DFT results

* gallium nitride, vacancy–Fe complex (V_Ga–Fe_Ga), charge -2, spin 3, about C1 symmetry, nucleus: Ga with 4 N at 1.92 to 1.96 Å, 4.5 Å from the atom with the most spin: DD-PBE0 on HSE06 geometries (remark: the isotropic part lacks core polarization) isotropic hf interaction constant a of ⁶⁹Ga -16.3 MHz, ⁶⁹Ga anisotropic hyperfine parameter b (A∥ = a + 2b) -0.17 MHz
* beta-Ga2O3 in C2/m, F on O's site next to a vacancy of Ga, charge -1, spin 1/2, on the Ga site with 4 O at a mean 1.84 Å and the O site with 3 Ga at a mean 1.91 Å, about Cs symmetry, nucleus: Ga with 4 O at 1.82 to 1.86 Å, 4.28 Å from the atom with the most spin: HSE06 (remark: the isotropic part lacks core polarization) isotropic hf interaction constant a of ⁶⁹Ga -4.02 MHz, ⁶⁹Ga anisotropic hyperfine parameter b (A∥ = a + 2b) 0.41 MHz